{"formula": "InSbTi6", "sg": "#200", "xc": "PBEsol", "bulk modulus K [GPa]": 124}
{"formula": "MoNiP", "sg": "#189", "xc": "r2SCAN", "modulus of rigidity (G) [GPa]": 101, "Young's modulus (Y) [GPa]": 269}
{"formula": "F-43m TiNiSn(110) on F-43m AlSb(100), fit 2", "xc": "r2SCAN+rVV10", "separation work [J/m²]": 1.93, "shortest distance across the interface [Å]": 2.31, "interface dipole barrier [eV]": -0.338}
{"formula": "Al2Au2Sr", "sg": "#139", "xc": "r2SCAN", "total magnetic moment per atom [Bohr magnetons per atom]": 0.00}
{"formula": "2D heterostructure SnS/SnSb2Te4", "xc": "r2SCAN+rVV10 with HSE06 band edges", "remark": "this method failed a lab check: barrier for holes", "Ev(SnSb2Te4) - Ev(SnS) [eV]": 0.132}
{"formula": "Cu2ZnSiS4 (010) (Pmn2_1)/PbZrO3 (011) (Pbam) interface", "xc": "r2SCAN+rVV10 with HSE06 band edges", "Ev(Cu2ZnSiS4) - Ev(PbZrO3) [eV]": 1.29, "Ec(Cu2ZnSiS4) - Ec(PbZrO3) [eV]": 0.456}
{"formula": "CaIn2P2 (0001) (P6_3/mmc) covered by WC (10-10) (P-6m2)", "xc": "r2SCAN+rVV10 with HSE06 band edges", "remark": "this method failed a lab check: a barrier's change between two metals on one substrate", "Schottky barrier Φn [eV]": 1.25, "Schottky barrier Φp [eV]": -0.108}
{"formula": "Ir (111)–Sc2O3 (110) interface", "xc": "r2SCAN+rVV10", "interlayer distance at the interface [Å]": 1.97}